Calculated properties

formula & symmetry & functional & net spin moment [Bohr magnetons per atom] \\
\hline
PuGa$_3$ & Pm-3m, #221 & PBEsol+SOC & 0.0 \\